Calculated properties

LAK on r2SCAN+rVV10 geometries run on 2H-MoTe2 (P63/mmc) with Br on 1% of the Te sites (2.6×10²⁰ cm⁻³), bulk layered crystal, periodic array of neutral dopants, at the undoped r2SCAN+rVV10 lattice, site symmetry m, no spin-orbit coupling (remark: not checked against measurements; another form is close in energy, and other methods may prefer it; other states lie between the host-like edges) finished: theoretical HOMO–LUMO gap of the doped supercell over the sampled k-points = 0.371 eV
r2SCAN meta-GGA run on C-doped Si₃Ge (P-4m2, 0.521% of Si sites substituted, 1.9×10²⁰ cm⁻³), ordered alloy, periodic array of neutral dopants, site beside 4 Si, at the undoped r2SCAN lattice, site symmetry -42m, no spin-orbit coupling (remark: not checked against measurements; another form is close in energy, and other methods may prefer it) finished: theoretical HOMO–LUMO gap of the doped supercell over the sampled k-points = 0.546 eV
TASK on r2SCAN geometries run on F-43m 3C-SiC with Cd impurities filling 3.12% of the Si sites (N_Cd = 1.5×10²¹ cm⁻³), periodic array of neutral dopants, at the undoped r2SCAN lattice, no spin-orbit coupling (remark: not checked against measurements; a negative gap means that bands overlap) finished: theoretical HOMO–LUMO gap of the doped supercell over the sampled k-points = -0.202 eV
LAK on r2SCAN geometries run on S-substituted In₂O₃ (Ia-3, 1.04% of O atoms replaced, dopant density 4.8×10²⁰ cm⁻³), periodic array of neutral dopants, at the undoped r2SCAN lattice, no spin-orbit coupling (remark: not checked against measurements; other states lie between the host-like edges) finished: theoretical HOMO–LUMO gap of the doped supercell over the sampled k-points = 1.583 eV